Calculated properties

ordered YHf₀.₅Ti₀.₅NO₂ in C2 by mBEEF (remark: doubtful: the cell and its end members may not have kept one structure) → formation energy referenced to the I212121 phases of YTiNO₂ and YHfNO₂ 5.701 meV atom⁻¹